Calculated properties

| formula | symmetry | case | theory | result |
|---|---|---|---|---|
| PtCuAg2 | #25 | - | r2SCAN meta-GGA | mean net atomic charge of Pt from Bader analysis -0.47 e; mean net atomic charge of Cu from Bader analysis 0.29 e; mean net atomic charge of Ag from Bader analysis 0.09 e |
| NbMnIr2 | #123 | - | r2SCAN meta-GGA | real permittivity ε′ at 633 nm 11; imaginary part of the relative permittivity at 633 nm 33 |
| HfZr2Ni2 | #127 | - | r2SCAN meta-GGA | interband imaginary permittivity ε″ at 3 eV 13; interband imaginary permittivity ε″ at 5 eV 8.1 |
| Sc3Ge2S | #71 | - | r2SCAN meta-GGA | real permittivity ε′ at 633 nm 3.2; imaginary part of the relative permittivity at 633 nm 11 |
| W2AlB2 | P4/mbm | - | r2SCAN meta-GGA | reflectivity at 450 nm 45 %; reflectivity at 550 nm 43 %; reflectivity at 633 nm 46 %; reflectivity at 650 nm 46 % |
| MgPtZn | #63 | - | r2SCAN meta-GGA | D(EF) with spin-orbit interaction 0.35 per eV per atom; cohesive energy Ec including the spin-orbit interaction 3.40 eV atom⁻¹ |
| K5Tl(CO3)Se3 | P-1 | - | r²SCAN shifted to the HSE06 gap | theoretical E_onset − Eg 0.04 eV; photon energy at which the direct absorption coefficient reaches 10 μm⁻¹ 2.79 eV; α_dir(589 nm) 0.00 per μm; photovoltaic efficiency limit of a 0.5 μm film from direct optical transitions 11.2 % |
| KSrMnCl5 | #15 | - | r²SCAN+U+rVV10 shifted to the HSE06 gap | refractive index (589 nm, nearly ⊥ bc plane) 1.62; n(589 nm) at 4° from c 1.63; refractive index for 589 nm light polarised parallel to the b-axis 1.63 |
| Y4PdAg | F-43m | - | r2SCAN meta-GGA | interband imaginary permittivity ε″ at 0.5 eV 71; interband imaginary permittivity ε″ at 0.75 eV 39; interband imaginary permittivity ε″ at 1 eV 29; interband imaginary permittivity ε″ at 1.25 eV 26; interband imaginary permittivity ε″ at 1.5 eV 23; interband imaginary permittivity ε″ at 2 eV 20 |
| Ta5Cu4Si4 | I4/m | - | r2SCAN meta-GGA | average interband ε₂ between 800 and 2500 nm 36 |
| Sr2Sb2O2Se3 | #12 | 121Sb Mössbauer effect | r2SCAN meta-GGA | Sb Mössbauer isomer shift with respect to InSb -5.38 mm/s; quadrupole coupling eQV_zz at the Sb site 9.77 mm/s; Sb-site Vzz -22.3 ×10²¹ V/m²; electric field gradient asymmetry η at the antimony nucleus 0.07 |
| Ba2BN2Br | #166 | - | r²SCAN+rVV10 | Br-site Vzz 0.78 ×10²¹ V/m²; electric field gradient asymmetry η at the bromine nucleus 0.00; absolute value of the nuclear quadrupole coupling constant of bromine 5.85 MHz; highest ν_NQR(Br) 2.93 MHz |